Computed values

Crystal & Symmetry & Case & observed & Method & Surface energy [J/m²] \\
\hline
orthorhombic barium copper oxide (Ba$_{2}$CuO$_{3}$) & Immm & (010) surface plane, 8.2 Å slab & - & SevenNet-l3i5 (machine-learned potential) & 0.6 \\
wurtzite GaP & P63mc & (11-20) surface, 9.7 Å film & GaP (zinc-blende, F-43m): surface energy 1.9 J/m² ((110) face) & DFT-PBE & 0.6 \\
brizziite (NaSbO$_{3}$) & - & (11$\bar{2}$0) surface plane, 5.3 Å slab & - & DFT-PBEsol & 0.9 \\
orthorhombic tantalum niobium antimonide (TaNbSb$_{2}$) & Imm2 & (100) surface plane, 5.5 Å slab & - & DFT (LDA) & 1.9 \\